Simulation summary

Within PBEsol ΔSCF on r²SCAN+rVV10 geometries, a C atom (in C7H12NOZr; bonded to H, 2 C and Zr; one of 5 alike) of the adsorbed product of the step O-Zr(C5H5)(NMe2)2* + H2O → O-Zr(C5H5)(NMe2)(OH)* + HNMe2 (earlier: ZrCp(NMe2)3 binds at O-H and loses NMe2 as HNMe2) on α-cristobalite SiO2(101) slab with single (Q3) silanols at a coverage of 4.9 nm⁻² (coverage = 0.61/nm2) (remark: not checked against measurements; the product may have lower forms) is found to have a core-level C 1s binding-energy shift (relative to C bonded to H, 2 C and Zr in gaseous ZrCp(NMe2)3) of 0.36 eV. Within r²SCAN ΔSCF on r²SCAN+rVV10 geometries, a C atom (bonded to H, N and C; one of 2 alike) of intact adsorbed pyridine on (0001) face of ruthenium with 25% of its hcp hollows filled by oxygen in a 2×2 superstructure (coverage = 0.99/nm2) (remark: not checked against measurements) is found to have a core-level C 1s binding-energy shift (relative to C bonded to H, N and C in gaseous pyridine, after adding the adsorbate-free surface's work function) of -1.11 eV, an initial-state part of the C 1s shift (relative to C bonded to H, N and C in gaseous pyridine, after adding the adsorbate-free surface's work function) of 1.62 eV and a final-state (screening) part of the C 1s shift (relative to C bonded to H, N and C in gaseous pyridine, after adding the adsorbate-free surface's work function) of -2.73 eV. A C atom (bonded to 3 F and C) of intact adsorbed CF3COOH on OH-terminated m-HfO2(-111) (terminal OH: 2.3 nm⁻², bridging OH: 2.3 nm⁻²) (coverage = 0.76/nm2) was studied in HSE06 ΔSCF on r²SCAN+rVV10 geometries (remark: not checked against measurements; at best metastable, as a reacted form is lower; a bond of the surface opens), where its C 1s core-level shift (CLS) from the line of C with bonds to 3 F and to C in gas-phase CF3COOH equals -2.30 eV. Within PBEsol ΔSCF on r²SCAN+rVV10 geometries, a C atom (bonded to 3 H and C) of intact adsorbed EtI on adsorbate-free Mo(110) (coverage = 0.89/nm2) (remark: not checked against measurements; at best metastable, as a reacted form is lower) is found to have a core-level C 1s binding-energy shift (relative to C bonded to 3 H and C in gaseous EtI, after adding the adsorbate-free surface's work function) of -1.75 eV. A C atom (bonded to 3 C and Pt) of intact adsorbed Pt(MeCp)Me3 on clean α-Al2O3(0001) surface (coverage = 0.73/nm2) was studied in PBEsol ΔSCF on r²SCAN+rVV10 geometries (remark: not checked against measurements), where its core-level C 1s binding-energy shift (relative to C bonded to 3 C and Pt in gaseous Pt(MeCp)Me3) equals 0.02 eV.